TASK on r2SCAN+rVV10 geometries gives 2H-MoTe2 (P63/mmc) substitutionally doped with tin to 5.4×10²⁰ cm⁻³ (4.17% of the molybdenum sites) (bulk layered structure, periodically repeated neutral impurities, r2SCAN+rVV10 lattice of the pure host, spin-orbit coupling not included) (remark: not checked against measurements; the valence band edge is ill-defined) a doping-induced shift of the lowest level of the split valence band edge (minority spin) of -0.136 eV, a minority-spin spectral weight of the lowest level of the split valence band edge of 40 %, a change in energy with doping of the next-to-lowest level split from the top of the valence band, for minority spin of -0.071 eV and a share of the valence-band-edge spectral weight in its second-lowest split component (minority spin) of 46 %.
LAK on r2SCAN geometries gives cubic SrTiO3 (Pm-3m) with W on 6.25% of the Ti sites (1.0×10²¹ cm⁻³) (periodic array of neutral dopants, at the undoped r2SCAN lattice, no spin-orbit coupling) (remark: not checked against measurements) a shift of the lowest VBM sublevel (doped − undoped) of -0.235 eV, a Bloch spectral weight of the lowest level of the split VBM of 19 %, a doping shift ΔEv of the second-lowest-energy component of the split VB edge of -0.084 eV and a spectral weight in the next-to-lowest level arising from valence band edge splitting of 79 %.
HSE06 on r2SCAN geometries gives Fd-3m diamond containing 2.8×10²¹ cm⁻³ of substitutional Ga (1.56% of all C sites) (periodic dopants in the neutral charge state, lattice vectors of the r2SCAN-relaxed undoped host, spin-orbit effects omitted) (remark: not checked against measurements; its carriers are neither clearly free nor bound; the valence band edge is ill-defined) a doping-induced shift of the lowest level of the split valence band edge (minority spin) of -0.958 eV, a minority-spin spectral weight of the lowest level of the split valence band edge of 39 %, a change in energy with doping of the next-to-lowest level split from the top of the valence band, for minority spin of 0.910 eV and a share of the valence-band-edge spectral weight in its second-lowest split component (minority spin) of 58 %.
LAK on r2SCAN geometries predicts that Zn2SnO4 (P4122) with Ga on 12.5% of the Zn sites (3.1×10²¹ cm⁻³) (periodic array of neutral dopants, site beside 6 O, at the undoped r2SCAN lattice, site symmetry 2, no spin-orbit coupling) (remark: not checked against measurements; another form is close in energy, and other methods may prefer it; the valence band edge is ill-defined) has a shift of the lowest VBM sublevel (doped − undoped) of -1.135 eV, a Bloch spectral weight of the lowest level of the split VBM of 11 %, a doping shift ΔEv of the second-lowest-energy component of the split VB edge of -0.094 eV, a spectral weight in the next-to-lowest level arising from valence band edge splitting of 49 %, an energy shift with doping of the third-lowest level split from the valence band edge of 0.055 eV and a spectral weight of the third-lowest split valence-band-edge level of 26 %.
TASK on r2SCAN geometries predicts that 4H-SiC (P63mc) at a substitutional Tl doping level of 7.6×10²⁰/cm³ (1.56% of Si lattice sites) (neutral dopant in a periodic supercell, hexagonal site with 4 C neighbors, undoped r2SCAN lattice parameters, 3m site symmetry, without SOC) (remark: not checked against measurements; another form is close in energy, and other methods may prefer it; its carriers are neither clearly free nor bound; the valence band edge is ill-defined) has a dopant-induced shift ΔE of the lowest-lying sublevel of the majority-spin valence-band edge of -0.214 eV, a spectral weight of the lowest level of the split valence band edge (majority spin) of 39 %, a change in energy with doping of the next-to-lowest level split from the top of the valence band, for majority spin of 0.148 eV and a host VBM character of the second-lowest VBM-derived majority-spin level of 58 %.
HSE06 on r2SCAN geometries predicts that AlAs (F-43m) with Si on 6.25% of the As sites (1.4×10²¹ cm⁻³) (periodic array of neutral dopants, at the undoped r2SCAN lattice, no spin-orbit coupling) (remark: not checked against measurements) has a shift of the lowest VBM sublevel (doped − undoped) of -0.555 eV, a Bloch spectral weight of the lowest level of the split VBM of 12 %, a doping shift ΔEv of the second-lowest-energy component of the split VB edge of 0.252 eV and a spectral weight in the next-to-lowest level arising from valence band edge splitting of 87 %.
LAK on r2SCAN geometries predicts that O-doped Ge (Fd-3m, 3.4×10²⁰ cm⁻³, 0.781 at.% substitutional O) (periodic array of neutral dopants, at the undoped r2SCAN lattice, site symmetry mm2, no spin-orbit coupling, conduction band edge taken at L) (remark: not checked against measurements; another form is close in energy, and other methods may prefer it; its carriers are neither clearly free nor bound) has a shift of the lowest VBM sublevel (doped − undoped) of -0.132 eV, a Bloch spectral weight of the lowest level of the split VBM of 21 %, a doping shift ΔEv of the second-lowest-energy component of the split VB edge of -0.069 eV, a spectral weight in the next-to-lowest level arising from valence band edge splitting of 31 %, an energy shift with doping of the third-lowest level split from the valence band edge of -0.008 eV and a spectral weight of the third-lowest split valence-band-edge level of 31 %.
TASK on r2SCAN geometries gives MgZnO2 (Pmc21) with 6.25% of the O sites occupied by H (2.6×10²¹ cm⁻³) (ordered alloy, periodic array of neutral dopants, site beside 2 Mg and 2 Zn, at the undoped r2SCAN lattice, site symmetry m, no spin-orbit coupling) (remark: not checked against measurements; another form is close in energy, and other methods may prefer it) a shift of the lowest VBM sublevel (doped − undoped) of -0.529 eV, a Bloch spectral weight of the lowest level of the split VBM of 8 %, a doping shift ΔEv of the second-lowest-energy component of the split VB edge of -0.105 eV, a spectral weight in the next-to-lowest level arising from valence band edge splitting of 72 %, an energy shift with doping of the third-lowest level split from the valence band edge of 5.540 eV and a spectral weight of the third-lowest split valence-band-edge level of 7 %.